DFT results

Crystal, Space group, Case, Method, Result
BrCl₃PdTl₂, "Amm2, No. 38", under uniaxial strain of -1.6% in the [001] direction, r2SCAN, static εr 11.7
ordered Ba₀.₅Sr₀.₅SnSe₃, "Amm2, No. 38", -, MACE-MPA-0 (machine-learned potential), min. optical phonon freq. at Γ (imag. as negative) 26.25 cm^-1